DFT results

hybrid DFT (HSE06) gives an N atom (bonded to 3 Si at 1.79 to 1.82 Å; 2.4 Å from the defect's centre; 5.0 Å into the amorphous Si3N4 from the interface at the Ga face (0001) of GaN) at an N vacancy (charge -1; 3.7 Å into the amorphous Si3N4 from the interface at the Ga face (0001) of GaN) in a stack of Si3N4 on the polar faces of GaN (remark: one small model of the interface; includes a wider rearrangement of the stack; atoms move off their sites; a lower structure may be missing) a N IAO charge (ground state) of -1.04 e.